DFT results

cubic In2O3, Rh substituting for In (Rh_In) (site 1 of 2), 1 in 16 by DFT (LDA) (remark: doubtful: it includes the strain energy of another functional's geometry) => substitution energy E_sub 2.32 eV
Y2MnSe4 (space group Fd-3m), neutral Cu interstitial (Cu_i), 28-atom cell by DFT-PBEsol (remark: doubtful: the moment doesn't fit the electron count, so bands are partly filled on this k-mesh) => net spin magnetisation per cell 19.32 Bohr magnetons, largest single-site spin moment (m_max) 4.199 Bohr magnetons